Calculated properties

We ran rev-vdW-DF2//r2SCAN+rVV10 on the etch step *WCl5 + *Cl → WCl6(g) (the W is an adatom, and takes Cl from the terrace) on Cl-covered W(110) (0.9 Cl atoms per nm² on the terrace) (surface unit cell of 1.13 nm²) (remark: not checked against measurements; the initial surface has a lower form) and found that its reaction energy (to the separated products) is 6.70 eV and its reaction energy (to the adsorbed product in its lowest form found) is 3.65 eV.
When the reaction Al(N(CH3)2)(acac)* → Al(N(CH3)2)* + acac* on Al-terminated RuAl(100) (acac: acetylacetonate) is calculated with rev-vdW-DF2 (remark: this method puts whole depositions too far uphill), the reaction energy (each species adsorbed separately) is 1.49 eV.
When the reaction O-Hf(C5H5)(NMe2)2* + H → O-Hf(C5H5)(NMe2)* + HNMe2 (ligand's removal by a hydrogen atom; following O-H* + HfCp(NMe2)3 → O-Hf(C5H5)(NMe2)2* + HNMe2; the grafted Hf is bonded to one O of the surface) on α-cristobalite SiO2(101) with 4.9 single silanols per nm² (1.63 nm² cell) is calculated with HSE06-D3(BJ)//r2SCAN+rVV10 (remark: not checked against measurements; other bonds change too), the reaction energy (from the separated reactants to the separated products) is -0.37 eV, the reaction energy (from the separated reactants to the adsorbed products, before desorption) is -1.42 eV and the desorption energy of the gaseous product is 1.06 eV.
When the reaction O-Hf(NEtMe)3* + O3 → O-Hf(NEtMe)2(NMeCHMe-OOOH)* (oxidant's insertion; following O-H* + Hf(NEtMe)4 → O-Hf(NEtMe)3* + HNEtMe; the grafted Hf is bonded to two O of the surface) on hydroxylated monoclinic HfO2(-111), with 2.3 terminal OH and 2.3 bridging OH per nm² (1.31 nm² cell) is calculated with r2SCAN+rVV10 (remark: not checked against measurements), the reaction energy (from the separated reactants to the product) is -2.76 eV and the reaction energy (from the separated reactants to the product, at the best site found) is -3.13 eV.
We ran rev-vdW-DF2//r2SCAN+rVV10 on the reaction SiH2(NEt2)2 → C8H21N2Si* + H* (by C-H scission; SiH2(NEt2)2 = bis(diethylamino)silane) at a full inhibitor layer of butanethiol (bound by BuSH → C4H9S* + ½ H2; 5.9 per nm²), less one molecule per cell, on bare Mo(110) (1.54 nm² cell) (remark: not checked against measurements) and found that its reaction energy (from the separated reactants to the adsorbed products) is 0.35 eV.
We ran RPBE//rev-vdW-DF2 on the reaction CH3CNHCH3* → CH3CNHCH2* + H* on Ru(10-15) (remark: not checked against measurements) and found that its reaction energy (each species adsorbed separately) is -0.02 eV.
When the reaction Al(MeCp)(CH3)* → Al(CH3)* + (MeCp)* on Al/Sc-terminated Al3Sc(111) is calculated with r2SCAN+rVV10//rev-vdW-DF2 (remark: this method puts whole depositions too far uphill), the reaction energy (each species adsorbed separately) is -0.93 eV.
We ran optB88-vdW//rev-vdW-DF2 on the reaction tmeda* → CH3N(CH3)CH2CHN(CH3)CH3* + H* on Si-terminated CoSi2(111) (tmeda: tetramethylethylenediamine) (remark: not checked against measurements) and found that its reaction energy (each species adsorbed separately) is 0.16 eV.
When the reaction H<sub>2</sub>O* + I* → HI* + OH* on Ru/Si-terminated CsCl-type RuSi(110) is calculated with optB88-vdW//rev-vdW-DF2 (remark: not checked against measurements), the reaction energy (each species adsorbed separately) is 0.89 eV.
When PF* → F* + P* on Al/Co-terminated CoAl(110) is calculated with rev-vdW-DF2 (remark: not checked against measurements), the reaction energy (each species adsorbed separately) is -0.44 eV.
When the reaction O-H* + MoO2Cl2 → O-MoO2Cl* + HCl at a full inhibitor layer of ethanol (bound by EtOH + OH* → C2H5O* + H2O; 4.7 per nm²), less one molecule per cell, on amorphous Ta<sub>2</sub>O<sub>5</sub> with 4.7 OH/nm² (1.27 nm² surface unit cell) is calculated with ωB97M-V//r2SCAN+rVV10 (remark: not checked against measurements; one patch of a glass that a learned potential made; the slab has a lower form), the reaction energy (from the separated reactants to the separated products) is 0.02 eV.
We ran RPBE//rev-vdW-DF2 on *CH<sub>3</sub>N(CH<sub>2</sub>)CH<sub>2</sub>CN(CH<sub>3</sub>)CH<sub>3</sub> → *CH<sub>3</sub>N(CH)CH<sub>2</sub>CN(CH<sub>3</sub>)CH<sub>3</sub> + *H over Co(0001) (remark: not checked against measurements) and found that its reaction energy (each species adsorbed separately) is -0.11 eV.